First-principles data

Q: What does r2SCAN-D4//ωB97X-D3(BJ) give for gaseous GaH3(C2H4) (name: (ethylene)trihydridogallium) (remark: not checked against measurements)?
A: The vertical ionization energy is 10.13 eV, the adiabatic ionization energy (the cation is rearranged) is 7.78 eV, the adiabatic electron affinity is 0.73 eV and the anion vertical detachment energy is 1.97 eV.

Task: estimate the r2SCAN-D4//ωB97X-D3(BJ) result for gaseous AlCl(OH) (name: chloro(hydroxo)aluminium) (remark: not checked against measurements).
Answer: vertical ionization energy 8.60 eV, adiabatic ionization energy 7.70 eV, vertical electron affinity 1.26 eV, adiabatic electron affinity 1.72 eV and anion vertical detachment energy 2.28 eV

Task: estimate the CCSD(T)//ωB97X-D3(BJ) result for gaseous CF2I2 (name: difluorodiiodomethane).
Answer: vertical ionization energy 9.68 eV

Q: What does B2GP-PLYP-D3(BJ)//ωB97X-D3(BJ) give for gaseous ZrF4(OMe2) (name: (dimethyl ether)tetrafluorozirconium) (remark: not checked against measurements)?
A: The vertical ionization energy is 11.77 eV and the adiabatic ionization energy (the cation is in loosely held pieces) is 10.46 eV.

Q: What does ωB97M-V//ωB97X-D3(BJ) give for gaseous H2 (name: hydrogen)?
A: The vertical ionization energy is 16.51 eV and the adiabatic ionization energy is 15.31 eV.

Task: estimate the CCSD(T)//ωB97X-D3(BJ) result for gaseous AlCpH2 (name: (cyclopentadienyl)dihydridoaluminium) (remark: not checked against measurements).
Answer: vertical ionization energy 8.61 eV and adiabatic ionization energy 8.32 eV

Q: What does r2SCAN-D4//ωB97X-D3(BJ) give for gaseous TaCl4(OiPr) (name: tetrachloro(isopropoxo)tantalum) (remark: not checked against measurements)?
A: The vertical ionization energy is 9.96 eV, the adiabatic ionization energy is 9.41 eV, the vertical electron affinity is 1.55 eV, the adiabatic electron affinity is 1.85 eV and the anion vertical detachment energy is 2.13 eV.

Q: What does r2SCAN-D4//ωB97X-D3(BJ) give for gaseous MoO2FCl (name: chlorofluorodioxomolybdenum) (remark: not checked against measurements)?
A: The vertical ionization energy is 11.87 eV, the adiabatic ionization energy is 11.59 eV, the vertical electron affinity is 1.25 eV, the adiabatic electron affinity is 2.13 eV and the anion vertical detachment energy is 2.65 eV.

Task: estimate the B2GP-PLYP-D3(BJ)//ωB97X-D3(BJ) result for gaseous IrF6 (name: iridium hexafluoride) (remark: not checked against measurements).
Answer: vertical ionization energy 12.78 eV and adiabatic ionization energy 12.84 eV

Task: estimate the ωB97M-V//ωB97X-D3(BJ) result for gaseous GaFI (name: fluoroiodogallium) (remark: not checked against measurements).
Answer: vertical ionization energy 9.05 eV, adiabatic ionization energy 8.13 eV and adiabatic electron affinity 3.12 eV

Q: What does PBE0-D3(BJ)//ωB97X-D3(BJ) give for gaseous Co(CO)2(NO)(NCMe) (name: (acetonitrile)dicarbonyl(nitrosyl)cobalt) (remark: not checked against measurements)?
A: The vertical ionization energy is 7.48 eV and the adiabatic ionization energy is 6.68 eV.

Q: What does PBE0-D3(BJ)//ωB97X-D3(BJ) give for gaseous MgCl(NHtBu) (name: (tert-butylamido)chloromagnesium) (remark: not checked against measurements)?
A: The vertical ionization energy is 7.95 eV, the adiabatic ionization energy is 7.69 eV, the adiabatic electron affinity is 0.74 eV and the anion vertical detachment energy is 1.45 eV.

Q: What does PBE0-D3(BJ)//ωB97X-D3(BJ) give for gaseous FeI (name: iron monoiodide) (remark: not checked against measurements; a ground state's spin is unsure)?
A: The vertical ionization energy is 7.69 eV, the adiabatic ionization energy is 7.61 eV and the adiabatic electron affinity is 1.67 eV.

Q: What does CCSD(T)//ωB97X-D3(BJ) give for gaseous PH2(NEtMe) (name: (ethylmethylamino)phosphine) (remark: not checked against measurements)?
A: The vertical ionization energy is 8.61 eV and the adiabatic ionization energy is 7.79 eV.

Q: What does r2SCAN-D4//ωB97X-D3(BJ) give for gaseous MoEtCl3 (name: trichloro(ethyl)molybdenum) (remark: not checked against measurements)?
A: The vertical ionization energy is 8.19 eV, the adiabatic ionization energy (the cation is rearranged) is 7.97 eV, the vertical electron affinity is 1.33 eV, the adiabatic electron affinity is 2.08 eV and the anion vertical detachment energy is 2.70 eV.

Task: estimate the r2SCAN-D4//ωB97X-D3(BJ) result for gaseous RuCl2(NH2) (name: amidodichlororuthenium) (remark: not checked against measurements).
Answer: vertical ionization energy 8.32 eV, adiabatic ionization energy 8.24 eV, vertical electron affinity 1.68 eV, adiabatic electron affinity 2.35 eV and anion vertical detachment energy 2.55 eV